First-principles data

| formula | symmetry | method | result |
|---|---|---|---|
| AsS (arsenic(II) sulfide) | C2/m, monoclinic | r2SCAN+SOC | valence spin splitting 0.00 meV; valence spin splitting coefficient α 0.00 eV Å; conduction spin splitting 0.00 meV; conduction spin splitting coefficient α 0.00 eV Å |
| B4CaZr | P6/mmm, hexagonal | DFT-r2SCAN | electrons per atom (filled shells, Zr 4d) 2.8; band centre from the Fermi level (filled shells, Zr 4d) -3.34 eV; electrons per atom (filled shells, B 2p) 2.6; band centre from the Fermi level (filled shells, B 2p) -3.52 eV |